First-principles data

DFT-PBEsol gives interstitial H at the 1/2⟨110⟩ 60° dislocation in Au [Fm-3m] (Burgers vector 1/2⟨110⟩, line along ⟨110⟩, glide plane (111), one defect per 8.7 Å of line) a H nearest-neighbour distance at the dislocation core of 1.82 Å, a Löwdin atomic charge of H at the dislocation core of -0.21 e, a core-centre distance of the minimum-energy site of 6.0 Å and an excess Voronoi volume of its most stable site in the clean dislocation core of 2.3 %.
DFT-r2SCAN predicts that interstitial H at the P core of the Lomer edge dislocation in GaP [F-43m] (Burgers vector 1/2⟨110⟩, line along ⟨110⟩, glide plane (001), core structure: 5/7 ring, one defect per 15.4 Å of line) (remark: the crystal between the cell's cores is strongly sheared) has a shortest interatomic distance from H in the bulk crystal (charge state +1) of 1.42 Å and a Lowdin charge of H, bulk defect in charge state +1 of -0.02 e.
DFT-r2SCAN gives interstitial H at the Frank partial of interstitial type in C [Fd-3m] (Burgers vector 1/3⟨111⟩, line along ⟨110⟩, fault plane (111), core structure: 5/7 ring, with every atom fourfold, one defect per 10.1 Å of line) a H nearest-neighbour distance at the dislocation core (q = 0) of 1.09 Å, a net atomic charge of H at the dislocation core from Löwdin population analysis, charge state 0 of 0.18 e, a Hirshfeld magnetic moment of H at the dislocation core in charge state 0 of 0.04 Bohr magnetons, a distance of the lowest-energy site from the dislocation core centre, charge state 0 of 1.5 Å and a percentage excess in Voronoi volume, in the pristine core, at its preferred site in charge state 0 of 9.5 %.
DFT-r2SCAN predicts that interstitial H at the P core of the 30° Shockley partial in InP [F-43m] (Burgers vector 1/6⟨112⟩, line along ⟨110⟩, glide plane (111), core structure: glide set, with its core atoms paired along the line, one defect per 16.7 Å of line) has a H nearest-neighbour distance at the dislocation core (q = -1) of 1.42 Å, a net atomic charge of H at the dislocation core from Löwdin population analysis, charge state -1 of 0.04 e, a distance of the lowest-energy site from the dislocation core centre, charge state -1 of 0.8 Å and a percentage excess in Voronoi volume, in the pristine core, at its preferred site in charge state -1 of 0.7 %.
DFT-r2SCAN gives interstitial H at the Ga core of the 90° Shockley partial in GaSb [F-43m] (Burgers vector 1/6⟨112⟩, line along ⟨110⟩, glide plane (111), core structure: glide set, with the double-period reconstruction, one defect per 17.3 Å of line) a H nearest-neighbour distance at the dislocation core (q = +1) of 1.68 Å, a net atomic charge of H at the dislocation core from Löwdin population analysis, charge state +1 of -0.11 e, a distance of the lowest-energy site from the dislocation core centre, charge state +1 of 1.9 Å and a percentage excess in Voronoi volume, in the pristine core, at its preferred site in charge state +1 of -1.3 %.